DFT results

- p(2×1)-O/Mo(110) (0.5 ML, threefold hollow), surface Mo atom (bonded to O and 10 Mo, and to 2 C of the adsorbate; 1.0 Å below the adsorbate-free surface's top heavy atom) beside intact adsorbed (benzene)(1,3-cyclohexadiene)ruthenium, coverage 0.89 per nm²: PBEsol ΔSCF on r2SCAN+rVV10 geometries (remark: its lab check passed, but had no case like this; partly dissociated, with a bond stretched by over 18%; at best metastable, as a reacted form is lower) Mo 3d5/2 core-level binding energy (CLBE, Fermi-level reference, aligned to one measured peak) 227.97 eV, XPS chemical shift of Mo 3d5/2 from the substrate component 0.07 eV